Calculated properties

Within DFT-r2SCAN, a Cd_In center in GaInZnO4 (R3m) (remark: this charge state isn't settled) is found to have a shortest Cd–O separation, defect charge +1 of 2.25 Å and a Cd displacement from the ideal lattice site, charge state +1 of 0.07 Å.